{"formula": "Hf-Rh-Ir-Bi compound Hf3RhIr2Bi3", "sg": "P3m1", "xc": "HSE06", "theoretical Eg (direct) [eV]": 0.36}